* ScCu3Ga2 in P6/mmm, No. 191, along: 0 0 1: DFT (r2SCAN) c-axis ideal tensile strength σ_ideal 17.1 GPa, ε at σ_max in tension 20 %
* ordered ZnSe0.5S0.5 in R3m, No. 160: hybrid DFT (HSE06) calculated minimum direct band gap 2.62 eV, calculated energy gap including spin-orbit interaction 2.49 eV